First-principles data

Calculations on PbCdGeO<sub>4</sub> (Pmc2<sub>1</sub>) (+1.6% biaxial strain parallel to (100), zero out-of-plane strain) with HSE yield a strain energy E<sub>s</sub> of 3.854 meV/atom and a mean biaxial stress (tension positive) of 2.661 GPa.
Calculations on ordered ZnS<sub>0.25</sub>Se<sub>0.5</sub>Te<sub>0.25</sub> (I-42m) (under uniaxial strain of -2% in the [001] direction) with BEEF-vdW yield a strain energy E<sub>s</sub> of 1.655 meV/atom and a σ<sub>uniaxial</sub> (tensile > 0) of -0.827 GPa.
Calculations on AlGa<sub>5</sub>P<sub>4</sub>As<sub>2</sub> (P3m1) (under uniaxial strain of -1% in the [11-20] direction) with PET-OMat-S (machine-learned potential) yield a strain energy E<sub>s</sub> of 0.733 meV/atom and a σ<sub>uniaxial</sub> (tensile > 0) of -1.059 GPa.
With SCAN+rVV10, we obtain for tetradymite-type Bi<sub>2</sub>Se<sub>2</sub>Te ((0001) in-plane biaxial strain of -0.75%) a strain energy E<sub>s</sub> of 0.956 meV/atom and a mean biaxial stress (tension positive) of -0.598 GPa.
Calculations on Cs₂ZnF₅ (No. 123) (+2% biaxial (001) strain at constant perpendicular cell length) with GGA-PBEsol yield a strain energy E<sub>s</sub> of 2.235 meV/atom and a mean biaxial stress (tension positive) of 0.782 GPa.
Calculations on ordered In<sub>0.25</sub>Ga<sub>0.75</sub>As<sub>0.25</sub>Sb<sub>0.75</sub> (R3m) ((0001) in-plane biaxial strain of -4.5%) with PET-OMat-S (machine-learned potential) yield a strain energy E<sub>s</sub> of 37.31 meV/atom and a mean biaxial stress (tension positive) of -4.603 GPa.
Calculations on Li<sub>2</sub>RbSbBr<sub>6</sub> (R-3) ((0001) in-plane biaxial strain of +1.6%) with PET-MAD-S 1.6 (machine-learned potential) yield a strain energy E<sub>s</sub> of 1.670 meV/atom and a mean biaxial stress (tension positive) of 0.480 GPa.
Calculations on Pb<sub>5</sub>Sn<sub>3</sub>Rh<sub>4</sub> (P-43m) (under uniaxial strain of -1.2% in the [110] direction) with GGA-PBEsol yield a strain energy E<sub>s</sub> of 0.297 meV/atom and a σ<sub>uniaxial</sub> (tensile > 0) of -0.447 GPa.
With MACE-MPA-0 (machine-learned potential), we obtain for Mg<sub>2</sub>Ti<sub>3</sub> (R-3m) ((0001) in-plane biaxial strain of -2.4%) a strain energy E<sub>s</sub> of 9.834 meV/atom and a mean biaxial stress (tension positive) of -3.687 GPa.
Calculations on ordered Sc<sub>0.5</sub>In<sub>0.25</sub>Al<sub>0.25</sub>N (R-3m) (+1.5% biaxial strain parallel to (0001), zero out-of-plane strain) with r²SCAN yield a strain energy E<sub>s</sub> of 7.811 meV/atom and a mean biaxial stress (tension positive) of 7.783 GPa.
With r²SCAN, we obtain for ordered Sc<sub>0.75</sub>In<sub>0.25</sub>N (Pmmm) (+2.4% biaxial strain parallel to (010), zero out-of-plane strain) a strain energy E<sub>s</sub> of 18.25 meV/atom and a mean biaxial stress (tension positive) of 10.09 GPa.
With MACE-MPA-0 (machine-learned potential), we obtain for WMo2Cr (F-43m) (-1.5% biaxial strain in the (001) plane) a strain energy E<sub>s</sub> of 12.71 meV/atom and a mean biaxial stress (tension positive) of -9.324 GPa.
With r²SCAN, we obtain for Ga<sub>4</sub>SiO<sub>8</sub> (C2/m) ((001) in-plane biaxial strain of +4.5%) a strain energy E<sub>s</sub> of 45.64 meV/atom and a mean biaxial stress (tension positive) of 14.88 GPa.
With r²SCAN, we obtain for ordered Ba<sub>0.5</sub>Sr<sub>0.25</sub>Ca<sub>0.25</sub>S (P2/m) (under uniaxial strain of +2.25% in the [100] direction) a strain energy E<sub>s</sub> of 3.011 meV/atom and a σ<sub>uniaxial</sub> (tensile > 0) of 1.482 GPa.
Calculations on tetrataenite (FeNi) ((110) in-plane biaxial strain of +1.5%) with SevenNet-l3i5 (machine-learned potential) yield a strain energy E<sub>s</sub> of 2.227 meV/atom and a mean biaxial stress (tension positive) of 2.027 GPa.
Calculations on 15R-zinc(II) sulfide ((0001) in-plane biaxial strain of +4.5%) with GGA-PBEsol yield a strain energy E<sub>s</sub> of 35.33 meV/atom and a mean biaxial stress (tension positive) of 6.133 GPa.